Simulation summary

With HSE06@PBE, we obtain for ordered InGa₀.₅Al₀.₅O₃ in Cm (under uniaxial strain of +2.25% in the [010] direction, other dimensions fixed) a theoretical band-gap energy of 3.44 eV.
Calculations on W2MoO9 in P-3m1 (-1.6% uniaxial strain along [0001]) with DFT-PBEsol yield a theoretical band-gap energy of 0.29 eV.